Computed values

Calculations on LaTiTaO6 (lanthanum titanium tantalum oxide) [#163] (biaxial ε_∥ = +0.5%, (0001) plane) with r²SCAN yield a cell parameter a of 5.243 Å, a c-axis lattice parameter of 10.27 Å, a mass density of 6.297 g/cm^3, a mean nearest-neighbour distance of 2.023 Å, a shortest bond length from O to its first coordination sphere of 1.966 Å and a largest O–ligand distance in the first coordination shell of 1.985 Å.
Calculations on AgB [I4/mmm] with r²SCAN yield an average DOS within approximately ±0.2 eV of the Fermi level of 0.265 states/eV per atom, an average v_F of 8.776 10⁵ m/s, a Drude plasma energy ħω_p averaged over directions of 6.234 eV, a basal-plane Drude plasma energy ħω_p of 6.739 eV, a Drude plasma energy ħω_p along the c axis of 5.075 eV and a directionally averaged resistivity–mean free path product of 11.43 10⁻¹⁶ Ω m².
With BLYP, we obtain for intermetallic Mg6LaHf [#123] an average DOS within approximately ±0.2 eV of the Fermi level of 0.545 states/eV per atom.
With PET-OMat-S (machine-learned potential), we obtain for intermetallic V2Pd8NiRu [#12] (uniaxial strain ε = +1.6% along [010]) (remark: without LO-TO splitting) a highest Γ-point phonon frequency of 230 cm^-1.
With AM05, we obtain for Zr4CN3 [#65] a V/N of 12.0 Å³ per atom.
Calculations on Mg3GeTe4 [#121] with GGA-PBEsol yield a CBM effective mass of 0.48 m_0.
Calculations on Co3MgC [Pm-3m] (on the lattice of Co3ZnC) with DFT-LDA yield an average DOS within approximately ±0.2 eV of the Fermi level of 0.868 states/eV per atom, a spin polarisation near the Fermi level of -22.01 % and a largest atomic spin magnetic moment of 0.266 μB.
Calculations on In2BNP2 [#8] with HSE (remark: without LO-TO splitting) yield a highest Γ-point phonon frequency of 943 cm^-1.